Task: estimate the GGA-PBEsol result for monoclinic Ta3WMo (C2/m).
Answer: E_form -0.13 eV per atom

Q: What does LDA give for monoclinic SrV3O8 (C2/m) (remark: doubtful: it includes the strain energy of another functional's geometry)?
A: The E_form is -2.90 eV per atom.

Q: What does GGA-PBEsol give for the point defect As_Se (2-fold site) in orthorhombic Na2ZnGe2Se6 (Fmmm) (1/24 substitution)?
A: The cell spin magnetic moment is 1 μ_B and the largest on-site spin moment is 0.362 μ_B.

Q: What does TM give for the (100) surface of CrRu2 (Pnma) (7.7 Å film)?
A: The DOS within ~0.2 eV of E_F is 1.144 states/eV per atom.

Task: estimate the HSE06 result for Zn substituting for Ag in BaAg2 (Cmmm) (1 in 16) (remark: doubtful).
Answer: DOS within ~0.4 eV of E_F 0.384 states/eV per atom

Task: estimate the PET-MAD-S 1.6 (machine-learned potential) result for monoclinic Pd16AgAu (C2/m).
Answer: volume per atom 15.2 Å³ per atom

Task: estimate the r2SCAN+D3(BJ) result for the point defect Sb_Sc in scheelite-type ScVO4 (1/4 substitution).
Answer: ΔE_sub 7.08 eV

Task: estimate the r²SCAN result for monoclinic CaIn2SnTe4 (P2/m).
Answer: DOS within ~0.4 eV of E_F 0.423 states/eV per atom

Q: What does HSE06 give for orthorhombic Ba4TiCoO8 (Cmmm)?
A: The largest on-site spin moment is 1.012 μ_B.

Task: estimate the HSE06 result for the (11-20) surface of Pd2AgCuIn (R3m) (4.3 Å film) (remark: doubtful: it includes the strain energy of another functional's geometry).
Answer: surface energy γ 0.97 J/m2

Task: estimate the r2SCAN+rVV10 result for the point defect Zn_Tl (4-fold site) in monoclinic Tl4ZrS4 (C2/m) (1/12 substitution) (remark: doubtful: the k-mesh, or the interpolation on it, may be too coarse).
Answer: cell spin magnetic moment 0.333 μ_B and largest on-site spin moment 0.014 μ_B

Q: What does r²SCAN give for ScInMnMoO6 (R3)?
A: The magnetic moment is 0.70 Bohr magnetons per atom.